Computed values

formula, space group, case, functional, remark, formation energy [eV]
Ge8SSe2Te5, Pm, "neutral antisite selenium on the tellurium sublattice (SeTe) (site 5 of 5), 32-atom cell, from the pure elements", PBEsol, -, -0.25
Hf3Co2Ni4Si6, C2/m, "neutral Si vacancy (site 3 of 3), 45-atom cell, from the pure elements", r2SCAN+rVV10, doubtful: it includes the strain energy of another functional's geometry, 3.07
ordered Si0.5Ge0.5, Imm2, "neutral silicon vacancy (VSi) (site 3 of 5), 32-atom cell, Si-rich", optB86b-vdW, doubtful: it includes the strain energy of another functional's geometry, 2.77
Al6Cu2CoIr, P3m1, "neutral antisite cobalt on the aluminum sublattice (CoAl) (next to 6 Al, 3 Co and 3 Cu), 40-atom cell, from the pure elements", MS0, doubtful: it includes the strain energy of another functional's geometry, 1.00
SiTe2, C2/c, "neutral Li interstitial, 36-atom cell, Te-rich", r2SCAN+D3(BJ), doubtful, -1.28
Ti4AuSbN2, P-6m2, "neutral N vacancy, 32-atom cell, from the pure elements", r2SCAN+SOC, -, 4.04
GaZr4Sb, P4/mcc, "neutral gallium vacancy (VGa), 24-atom cell, from the pure elements", PBEsol, -, 3.13
Co8WNb2Ta, P3m1, "neutral niobium vacancy (VNb) (next to 12 Co, 1 Nb and 3 Ta), 36-atom cell, from the pure elements", PET-OMat-S (machine-learned potential), -, 2.34